DFT results

Formula, Space group, System, Method, Remark, Result
"silanol-terminated alpha-quartz SiO₂ (0001) surface, 9.7 OH nm⁻², all geminal", -, "etch step (*O)2Si(OH)2 + H2O(g) → (*O)Si(OH)3 + *OH (H2O breaking the Si-O back bond), surface area of 1.44 nm² per cell", HSE06-D3(BJ)//r2SCAN+rVV10, r2SCAN+rVV10 missed its lab check on barriers, energy barrier from the adsorbed state 2.02 eV; energy of the TS referenced to the separated reactants 1.50 eV; activation energy of the reverse reaction 1.13 eV
cubic diamond (C), -, "point defect Hg_C, charge-state-specific ground-state geometry", DD-r2SCAN, the spin is unsure, "(1+/0) level relative to the valence band maximum 1.92 eV; d(E_T − E_V)/dp, +1/0 level 2 meV/GPa; rate of change with pressure of E_C − E_T for the (+1/0) level 3 meV/GPa"
"aqueous conversion of [NbO(O2)(OH)3(H2O)]²⁻ (distorted pentagonal bipyramidal, singlet, ligand bound by 2 O) to [NbO(O2)(OH)3]²⁻ (pentagonal pyramidal, singlet, ligand bound by 2 O)", -, "balanced by liquid water; ligand, in any protonation state: peroxide", LC-ωPBE-D3(BJ)/SMD//B3LYP-D4 with no outer waters, not checked against measurements, standard Gibbs free energy change at 25 °C -8.0 kJ mol⁻¹
amorphous InGaZnO4 (cooled at 270 K/ps), -, "O atom (bonded to 2 In and 1 Zn; 3.75 Å from the defect) at interstitial H (charge +1; as a hydroxyl; nearest metals Ga at 2.3 Å, Zn at 2.5 Å, Zn at 2.6 Å, Ga at 2.6 Å and Zn at 2.8 Å)", HSE06 on r2SCAN geometries, such values missed their lab check; a learned potential made the glass; includes a lasting rearrangement of the glass, ¹⁷O quadrupolar coupling constant C_Q 6.12 MHz
O1 Zn1, P6₃mc, "N_O at the (101̄0) IDB* inversion domain boundary, q = -1", HSE06 on r2SCAN geometries, not checked against measurements, segregation energy at the site closest to the fault plane (negative = bound) 0.132 eV; segregation energy at the lowest-energy site near the fault (negative = bound) -0.049 eV
vacancy-containing SrTiO₃ perovskite (1 Sr-site and 1 O-site vacancy in 4 formula units), -, "most favorable arrangement found, cell and ions relaxed, space group P1, referred to pseudo-cubic axes a ≤ b ≤ c", PBEsol on r2SCAN+rVV10 geometries, not checked against measurements, mean Z*_aa(Sr) 2.30 e; mean Born effective charge Z*_bb of Sr 2.60 e; ⟨Z*_cc⟩ of Sr 2.61 e; mean Z*_aa(Ti) 6.33 e; mean Born effective charge Z*_bb of Ti 5.30 e; ⟨Z*_cc⟩ of Ti 5.67 e
gas-phase reaction SiF3(NHiPr) → SiF3 + NHiPr, -, -, a collision-limit estimate on PBE0-D3(BJ), not checked against measurements, "log10(k∞,max/s⁻¹) at 200 °C -30.6; log10(k∞,max/s⁻¹) at 300 °C -21.8; log10(k∞,max/s⁻¹) at 400 °C -15.7"
"slab model of the tetragonal HfO₂ (110) surface (P42/nmc, free-standing, 12 cation layers)", -, "hkl relative to a 3.6 Å × 3.6 Å × 5.2 Å cell, unpassivated", one-shot HSE06 on r2SCAN+rVV10 orbitals and geometries, not checked against measurements; it may have no barrier to the lower form; only metastable, surface energy σ (mean of both faces) 1.58 J/m^2; total energy relative to the bulk m-phase (P21/c) 368.6 meV per cation
removal of one neutral chlorine atom from gaseous IrCl(PF₃)₂⁻ to leave Ir(PF₃)₂⁻, -, -, ωB97M-V//ωB97X-D3(BJ), not checked against measurements, E_diss at 0 K 4.16 eV
Al1 N1, -, point defect Wᵢ, DD-RSH-CAM, -, "shortest W–N separation, defect charge +6 1.83 Å; shortest W–N separation, defect charge +3 2.06 Å; shortest W–N separation, defect charge +2 2.07 Å; shortest W–N separation, defect charge +1 2.18 Å; shortest W–N separation, defect charge 0 2.20 Å"
gas-phase dissociation MoCl5(NMe3)⁺ (in loosely held pieces) → MoCl4(NMe3) + Cl⁺, -, -, ωB97M-V//ωB97X-D3(BJ), not checked against measurements, E_diss at 0 K 6.18 eV
4-layer stack of InSe in AbbA BccB CaaC BccB stacking, -, "sites labeled bottom to top, uppercase for anions and lowercase for cations", rev-vdW-DF2 with spin-orbit coupling, not checked against measurements, layer 1 character of the conduction-band minimum (bottom layer = 1) 22 %; layer 2 character of the conduction-band minimum (bottom layer = 1) 27 %; layer 3 character of the conduction-band minimum (bottom layer = 1) 28 %; layer 4 character of the conduction-band minimum (bottom layer = 1) 23 %
reaction Co(acac)* → Co(CH3C(O)CHC(CH2)O)* + H* on Co(0001), -, acac: acetylacetonate, rev-vdW-DF2, this method puts whole depositions too far uphill, ΔE_rxn (species adsorbed separately) -0.40 eV
the aqueous cleavage of the Si-N bond of Si(NHSiH3)(NH2)2-NH2 (a cluster model of silicon nitride) by HF with H3O⁺, -, "3 further explicit waters, etchant at 1 mol/L, its parts already together, associative path", ωB97M-V/SMD//B3LYP-D4, this method missed its lab check; ωB97M-V's Si-N barriers are far below those from measured etch rates, gas-phase electronic energy term in the Gibbs free energy barrier ΔG‡ at 25 °C 4.7 kJ mol⁻¹; continuum solvation contribution to ΔG‡ at 25 °C 38.0 kJ mol⁻¹; ZPE correction to the activation free energy at 25 °C -9.1 kJ mol⁻¹; thermal enthalpy correction to ΔG‡ (excluding ZPE) at 25 °C 2.8 kJ mol⁻¹; −TΔS contribution to ΔG‡ at 25 °C -5.3 kJ mol⁻¹
reactant complex of the gas-phase abstraction Ni(tmeda)Cl2 + CH3 → Ni(CH3N(CH3)CH2CHN(CH3)CH3)Cl2 + CH4, -, doublet; tmeda: tetramethylethylenediamine, r2SCAN-D4//ωB97X-D3(BJ), not checked against measurements; spin-contaminated, enthalpy at 298 K with respect to the infinitely separated reactants -8.4 kJ mol⁻¹
amorphous Si₃N₄ with surface densities of 4.3 NH₂ and 4.3 NH per nm², -, "MoO2Cl2 adsorbed on a full inhibitor layer of methanesulfonic acid (bound by MeSO3H + NH2* → CH3SO3* + NH3; 3.4 per nm²), less one molecule per cell,, A = 1.16 nm² per cell", r2SCAN+rVV10, not checked against measurements; one patch of a glass that a learned potential made; the slab has a lower form, molecular ΔE_ads (negative for binding) -1.04 eV
single Y adatom on freestanding single-layer h-BN with an N-centred tetravacancy (central N and its three neighbours removed), -, "adsorption site, 68-atom periodic sheet", r2SCAN+rVV10, -, "top filled electronic level, measured from the vacuum level on the side where the atom sits -5.90 eV; lowest unoccupied eigenvalue aligned to the electrostatic vacuum potential on the atom's side -5.41 eV"
model 2 of the SiO₂/Si(001) interface, -, O atom (bonded to 2 Si at 1.62 to 1.64 Å with an angle of 138°; 2.7 Å from the defect's centre; 0.5 Å into the Si from the interface) at interstitial H (charge +1; 2.5 Å into the Si from the interface) in a stack, PBEsol ΔSCF on HSE06 geometries, atoms' shifts narrowly missed their lab check; one small model of the interface; includes this model's interface dipole, O 1s core-level shift with respect to the mean binding energy in the interior of a-SiO₂ without the defect -0.71 eV; ΔE_init(O 1s) relative to the mean binding energy inside defect-free a-SiO₂ 0.67 eV; final-state shift ΔE_FS(O 1s) vs. the mean line inside a-SiO₂ without the defect -1.38 eV
"TaF₅ adsorbed on a bare NiSi(010) slab, Pnma convention with the shortest lattice constant along b", -, "undissociated, 0.89 molecules/nm²", rev-vdW-DF2, "not checked against measurements; partly dissociated, with a bond stretched by over 18%; the thin slab distorts; counts from the monomer, though the vapour can be largely dimers; at best metastable, as a reacted form is lower in r2SCAN+rVV10", E_ads (negative for stable adsorption) -1.14 eV
N1 Ta1, P6̄m2, "WC structure, strained along the (101̄0) normal, in-plane lattice vectors fixed", r²SCAN, -, minimum eigenvalue of the acoustic tensor at 18% tensile strain 11.5 GPa
Al3 Ti1, I4/mmm, Clᵢ migration, RPBE on rescaled r2SCAN geometries, not checked against measurements, energy barrier to diffusion parallel to the (001) plane uncorrected for zero-point vibrations 0.30 eV; migration energy E_m within the (001) plane including r2SCAN ZPE 0.27 eV
Zr2Si, I4/mcm, "interstitial Zr, in an open site, not as a dumbbell, lowest such form found", PBEsol + dilute-defect thermodynamics, not checked against measurements, "effective defect formation energy E_f,eff from the local Arrhenius slope of concentration at 300 °C, stoichiometric compound 5.86 eV; Arrhenius formation energy at 300 °C in Si-rich material (0.2 at.% excess Si) 6.67 eV; Arrhenius formation energy at 300 °C in Zr-rich material (0.2 at.% excess Zr) 4.85 eV"
"Si(100)-(2×1), with one H on each dimer atom", -, "etch step (*Si)2(*SiH)SiH + MeOH(g) → (*Si)2(*SiH)Si(OCH3) + H2(g) (MeOH replacing H), 1.18 nm² cell", RPBE//r2SCAN+rVV10, not checked against measurements, "adsorption energy E_ads prior to reaction, with negative values for exothermic adsorption 0.20 eV; energy of reaction between the separated reactants and the separated products -0.31 eV; energy of the adsorbed product state with respect to the separated reactants -0.27 eV; desorption energy of the product molecule -0.04 eV"
adsorbed AlCl₂F on Al-terminated Al₃Ta(110), -, -, rev-vdW-DF2, -, "shortest Al-Ta distance (adsorbate Al, surface Ta) 2.73 Å; nearest-neighbor distance from adsorbate Al to surface Al 2.80 Å; shortest Cl-Al distance (adsorbate Cl, surface Al) 2.45 Å; shortest F-Al distance (adsorbate F, surface Al) 1.89 Å; largest Al-Cl bond length inside the adsorbate 2.30 Å; aluminum–fluorine bond length in the adsorbate 1.85 Å"
amorphous 1:4:1 indium-gallium-zinc oxide, -, "O atom (bonded to 1 In, 1 Ga and 1 Zn; 3.74 Å from the defect) at interstitial H (charge -1; as H on metal; nearest metals Ga at 1.6 Å, Ga at 1.7 Å, Ga at 2.9 Å, Ga at 3.1 Å and Ga at 3.2 Å)", HSE06 on r2SCAN geometries, "such values missed their lab check; a learned potential made the glass; usually not the lowest form at this charge; the sign means little, as η is near 1", ¹⁷O quadrupolar coupling constant C_Q 5.17 MHz
bare Mo(110) surface, -, "MoOCl4 adsorbed on a full inhibitor layer of aniline (bound by aniline → C6H6N* + ½ H2; 2.6 per nm²), less one molecule per cell,, A = 1.54 nm² per cell", optB88-vdW//r2SCAN+rVV10, not checked against measurements, molecular ΔE_ads (negative for binding) -5.56 eV
Al(CH₂CHCH₂)I* fragmentation step giving AlI* + CH₂CHCH₂* on an IrAl(110) slab with an Al/Ir mixed termination, -, -, rev-vdW-DF2, -, transition-state Al–C bond length for the bond being broken 2.98 Å; modulus of the imaginary harmonic frequency of the transition structure on a rigid slab 123 cm⁻¹; net adsorbate charge at the transition state from Bader analysis 0.45 e; zero-point vibrational energy correction to the forward reaction barrier -0.02 eV
vitreous Al₂O₃, -, "reaction Al-O + CH3OH → Al-OCH3 + H-O of one molecule with one Al-O bond, avg. over 3 typical bond sites", PBE0-D3(BJ) on r2SCAN+rVV10 geometries, the same calculation in r2SCAN+rVV10 missed its lab check on reaction energies; a learned potential made the glass; the search is unsure in glasses with a metal; many such bonds gave no path; at some sites the attacked bond doesn't fully break; at some sites it includes a lasting rearrangement of the glass, reaction energy relative to the gas-phase molecule and the pristine glass (negative = exothermic) 3.09 eV
gas-phase reaction TiCp2Me2 → TiCpMe2 + Cp, -, -, ωB97M(2)//PBE0-D3(BJ), not checked against measurements, bond-breaking enthalpy at 298 K 351.1 kJ mol⁻¹
amorphous 2:1:2 indium-gallium-zinc oxide, -, "O atom (bonded to 1 In, 1 Ga and 2 Zn at 1.84 to 2.33 Å), sample 4, generated by quenching, no defect introduced", r2SCAN with semicore states, such values missed their lab check; a learned potential made the glass, ¹⁷O quadrupolar coupling constant C_Q -3.90 MHz
NiAs-type CuSn, P63/mmc, "averaged over orientations, single crystal with fully diffuse surfaces", PBEsol + a Boltzmann size-effect model, not checked against measurements; its bulk resistivity comes from a calculation that missed its lab check, "line resistivity at 295 K (5 nm CD, aspect ratio 1) 23.2 uOhm cm; line resistivity at 295 K (10 nm CD, aspect ratio 1) 14.3 uOhm cm; line resistivity at 295 K (20 nm CD, aspect ratio 1) 9.73 uOhm cm; line resistivity at 295 K (50 nm CD, aspect ratio 1) 7.02 uOhm cm"
clean Si₀.₇₅Ge₀.₂₅(001)-(2×1) strained to Si (−1.0%), -, "reaction SiH3CH3(g) → SiH2CH3* + H* (dissociative adsorption) at the two atoms of one dimer (bare Si and bare Si), A = 2.36 nm² per surface cell", transition-state theory on rev-vdW-DF2//r2SCAN+rVV10, r2SCAN+rVV10 missed its lab check on barriers; one random arrangement of the alloy, "log rate (base 10, s⁻¹ per free site) with the gas at 1 Torr as the initial state, at 400 °C 2.3; log rate (base 10, s⁻¹ per free site) with the gas at 1 Torr as the initial state, at 600 °C 2.2; log rate (base 10, s⁻¹ per free site) with the gas at 1 Torr as the initial state, at 800 °C 2.3; log rate (base 10, s⁻¹ per free site) with the gas at 1 Torr as the initial state, at 1000 °C 2.3; log10 of the rate constant in s⁻¹ from the adsorbed state at 400 °C 9.1; log10 of the rate constant in s⁻¹ from the adsorbed state at 600 °C 9.9"